{"formula": "bare TiN(100) surface", "case": "(cyclopentadienyl)indium adsorbed on a full inhibitor layer of butanethiol (bound by BuSH → C4H9S* + ½ H2; 5.6 per nm²), less one molecule per cell,, 1.78 nm² of surface per supercell", "xc": "r2SCAN+rVV10", "remark": "not checked against measurements; its electronic state is in doubt; the reference layer relaxed to a lower form", "molecular adsorption energy (negative if bound) [eV]": -0.38}
{"formula": "a-HfO2 slab with 6.7 surface OH per nm²", "case": "HfCl4 adsorbed on a full inhibitor layer of octylphosphonic acid (bound by OctPO3H2 + OH* → PC8H17O3* + H* + H2O; 5.0 per nm²), 1.19 nm² of surface per supercell", "xc": "ωB97M-V//r2SCAN+rVV10", "remark": "not checked against measurements; one patch of a glass that a learned potential made; the reference layer relaxed to a lower form", "molecular adsorption energy (negative if bound) [eV]": -0.41}